First-principles data

HSE06 predicts that a complex of a Li interstitial and an Al-for-Si substitution in alpha-quartz silica (space group P3221, #154) (charge +1, spin 1/2, about C1 symmetry, nucleus: O with 2 Si at 1.60 to 1.64 Å, 2.52 Å from the atom with the most spin) (remark: HSE06, which gave the structure, may spread the hole too far) has a ¹⁷O HFC principal value A_ii (lowest in magnitude) of 2.48 MHz, a principal component of A(¹⁷O) with the second-largest magnitude of 2.70 MHz, a largest-magnitude principal value of the ¹⁷O hyperfine tensor of -47.3 MHz and a core-polarization contribution to the ¹⁷O isotropic hyperfine coupling constant of 13.7 MHz. r2SCAN on HSE06 geometries gives a complex of a Zn-for-Al substitution and a C-for-O substitution in alpha-alumina (charge +2, spin 1/2, about C1 symmetry, nucleus: C with 2 O at 1.41 to 1.42 Å, 1 Zn at 2.11 Å and 1 Al at 2.18 Å, part of the defect and with the most spin) an integrated spin magnetization in the atom's Voronoi volume of 0.599 electrons. r²SCAN gives titanium dioxide (TiO2) (space group I41/amd, #141) (anatase structure, uniaxial tension along [001], all other stress components relaxed) (remark: past the first instability in r2SCAN) a ρv² of the slowest elastic wave at 17.5% elongation of -68.3 GPa and a ρv² of the slowest elastic wave at 20% elongation of -334.4 GPa. binary-encounter-Bethe (BEB) theory on G0W0 levels//ωB97X-D3(BJ) predicts that gaseous SiF2ClI (name: chlorodifluoroiodosilane) (remark: not checked against measurements) has a total EI cross section (100 eV) of 12.1 Å², a total EI cross section (200 eV) of 9.67 Å², a total EI cross section (500 eV) of 5.76 Å² and a total EI cross section (1000 eV) of 3.51 Å². harmonic transition-state theory on optB88-vdW//rev-vdW-DF2 gives the reaction Sc(N(CH3)2)3* → Sc(CH3NCH2)(N(CH3)2)2* + H* on Sc/Si-terminated ScSi(010) (axes c < a < b) (remark: the same calculation in rev-vdW-DF2 missed its lab check on barriers; the barrier may be too low, as DFT didn't follow the whole path) a log10 of the forward rate coefficient in s⁻¹ at 200 °C of 5.7, a log10 of the forward rate coefficient in s⁻¹ at 300 °C of 6.9, a log10 of the forward rate coefficient in s⁻¹ at 400 °C of 7.7, a common logarithm of the rate constant of the back reaction in s⁻¹ per site, at 300 °C and unit coverages of 0.6 and a log10 of the reaction probability per incident gas molecule at 300 °C of 0.0. HSE06 band edges on the r2SCAN+rVV10 line-up predicts that a capacitor at V = 0 (film: wurtzite Al0.86B0.14N (0001), both electrodes: VN (111) with V termination) (film thickness 8 cation layers, ordered zigzag chains of the minor cation, B1-VN constrained to the film's in-plane lattice, one domain) (remark: this method missed its lab check; an interface reacted; sensitive to spin) has an n-type SBH (polarization away from the interface) of 2.28 eV, an electron Schottky barrier height with polarization pointing toward the interface of 2.56 eV, a depth of the valence-band maximum below the electrode Fermi level (P away from the interface) of 3.60 eV and a depth of the valence-band maximum below the electrode Fermi level (P toward the interface) of 3.32 eV. r²SCAN gives oxygen vacancy (V_O) close to the interface between amorphous Y2O3 and amorphous SiO2 (layer: amorphous SiO2, distance from interface 1: 5.6 Å, bonded atoms: 2 Si) (remark: one site in one model; includes a wider rearrangement of the stack; an unsure charge correction; the same calculation in HSE06 missed its lab check) an effective correlation energy U (negative for negative-U behavior), charge state +1 of -1.91 eV. ωB97X-D3(BJ) gives gaseous CoCp(PF3)⁺ (quartet, cation of: (cyclopentadienyl)(trifluorophosphine)cobalt) (remark: a ground state's spin is unsure) a ZPVE of 2.604 eV. HISS predicts that interstitial O near the interface of amorphous HfO2 on amorphous Al2O3 (4.9 Å into the amorphous Al2O3 from interface 1, bonded to 2 Al + 1 O at charge 0, bonded to 3 Al at charge -2) (remark: one site in one model; the defect moves or rebonds away from this site; not converged with the cell's size; its depth differs with its charge; the same calculation in HSE06 missed its lab check) has a trap energy E_T − E_V for the 0/-2 transition, with respect to the a-HfO2 valence band of 2.63 eV. r²SCAN gives an O atom (neighbours Zn at 1.90 Å (which has 4 O), Zn at 1.95 Å (4 O), Zn at 1.96 Å (4 O), In at 2.16 Å (6 O); 2.7 Å from the defect) at an O vacancy holding one H (charge -1; as H on metal; the missing O was bonded to 2 In, 1 Ga and 1 Zn; nearest metals In at 1.8 Å, In at 2.2 Å, Ga at 2.4 Å, Zn at 2.8 Å and Zn at 3.4 Å) in amorphous indium gallium zinc oxide with an atomic ratio of In:Ga:Zn = 2:1:3 (remark: such values missed their lab check; a learned potential made the glass; it may ionize in a larger cell; metals trap two of the electrons, and in HSE06 such forms are almost never as stable as charge +1; includes a lasting rearrangement of the glass) a nuclear quadrupole coupling constant C_Q of ¹⁷O of 1.45 MHz and an asymmetry η_Q of the quadrupole coupling tensor of 0.48. RPBE//rev-vdW-DF2 gives the reaction RuCl2(CO)3* + Al* → RuCl(CO)3* + AlCl* on Ru(0001) precovered with 13.2 Al per nm² (1.59 nm² cell) (remark: the surface itself rearranges; the search may have missed a lower arrangement of the layer; only an estimate, as no saddle converged; the clean surface's cell may differ in width) a difference in gas-referenced transition-state energy between the covered and clean surfaces (covered − clean) of 0.23 eV. binary-encounter-Bethe (BEB) theory on Hartree-Fock orbitals with an ωB97M-V threshold gives gaseous NiF (name: nickel monofluoride) (remark: not checked against measurements) a rate coefficient for ionization by electron impact (Maxwell–Boltzmann distribution, k_BT_e = 2 eV) of 8.7e-17 m³/s and a rate coefficient for ionization by electron impact (Maxwell–Boltzmann distribution, k_BT_e = 3 eV) of 7.3e-16 m³/s.